bare Mo(110), reaction MoCl5 → MoCl5* (between the inhibitors) at a full inhibitor layer of butanethiol (bound by BuSH → C4H9S* + ½ H2; 5.9 per nm²), 1.54 nm² cell; optB88-vdW//r2SCAN+rVV10 (remark: not checked against measurements; the adsorbed precursor is ionized, so this holds only at about one per cell; the inhibitors move aside, over an unknown barrier; the top may be a constrained point on the way into the layer); activation barrier relative to the adsorbed state 3.04 eV